PBEsol predicts that Fe3Cu4In [Pmmm] has a density of 9.006 g/cm³, a mean distance to the nearest neighbour of 2.505 Å, a lattice constant a of 3.655 Å, a lattice constant b of 3.765 Å, a lattice constant c of 7.189 Å and a mean distance from the Cu site to its first shell of neighbours of 2.701 Å. PBE+D3(BJ) predicts that ordered Zn0.5Hg0.5Se [P-6m2] has a density of 6.665 g/cm³, a mean distance to the nearest neighbour of 2.469 Å, a lattice constant a of 4.131 Å, a lattice constant c of 14.29 Å and a mean distance from the Zn site to its 3 nearest neighbours of 2.465 Å. PBE predicts that Sc2YN3 [C2/m] has a density of 4.848 g/cm³, a mean distance to the nearest neighbour of 2.295 Å, a lattice constant a of 17.10 Å, a lattice constant b of 3.292 Å, a lattice constant c of 5.702 Å and a β of the conventional cell of 109.5 °. r2SCAN predicts that indium germanate (In2Ge2O7) [Fd-3m] (-1% biaxial strain in the (110) plane) has a density of 7.077 g/cm³, a mean distance to the nearest neighbour of 1.934 Å, a shortest distance from In to its first shell of neighbours of 2.096 Å, a longest distance from In to its first shell of neighbours of 2.107 Å and a strain normal to the (110) plane of 0.983 %. PBEsol gives HfNb7N8 [P2/m] a density of 9.221 g/cm³, a mean distance to the nearest neighbour of 2.163 Å, a lattice constant a of 5.399 Å, a lattice constant b of 3.096 Å, a lattice constant c of 10.29 Å and a β of the conventional cell of 99.72 °. PBE predicts that zirconium cobalt platinum silicide (Zr4CoPt3Si4) [Pm] has a density of 9.621 g/cm³, a mean distance to the nearest neighbour of 2.544 Å, a lattice constant a of 6.606 Å, a lattice constant b of 3.893 Å, a lattice constant c of 7.526 Å and a β of the conventional cell of 90.45 °. PBEsol gives lead tin carbide (PbSn5C6) [P3m1] a density of 7.446 g/cm³, a mean distance to the nearest neighbour of 2.182 Å, a lattice constant a of 3.578 Å, a lattice constant c of 17.56 Å and a mean distance from the Sn site to its 4 nearest neighbours of 2.183 Å. PBEsol gives manganese niobate (MnNb2O6) [P42/mnm] a density of 5.419 g/cm³, a mean distance to the nearest neighbour of 1.995 Å, a lattice constant a of 4.733 Å, a lattice constant c of 9.211 Å and a mean distance from the Mn site to its 6 nearest neighbours of 2.105 Å. As measured, MnNb2O6 (manganocolumbite, Pbcn) has a density of 5.28 g/cm³. PBE+D3(BJ) gives TiSTe [P-3m1] a density of 5.157 g/cm³, a mean distance to the nearest neighbour of 2.534 Å, a lattice constant a of 3.483 Å, a lattice constant c of 12.72 Å and a mean distance from the Ti site to its 6 nearest neighbours of 2.604 Å. PBEsol gives InGaN2 [P3m1] a density of 6.576 g/cm³, a mean distance to the nearest neighbour of 1.994 Å, a lattice constant a of 3.356 Å, a lattice constant c of 5.503 Å and a mean distance from the Ga site to its first shell of neighbours of 1.925 Å. PBEsol gives intermetallic LaCeAl2Sn2 [P-6m2] a density of 6.294 g/cm³, a mean distance to the nearest neighbour of 2.855 Å, a lattice constant a of 4.548 Å, a lattice constant c of 16.80 Å and a mean distance from the Al site to its 3 nearest neighbours of 2.629 Å. PBE predicts that CSi2 [P-3m1] has a density of 2.840 g/cm³, a mean distance to the nearest neighbour of 1.952 Å, a lattice constant a of 3.209 Å, a lattice constant c of 8.938 Å and a mean distance from the C site to its 4 nearest neighbours of 1.879 Å.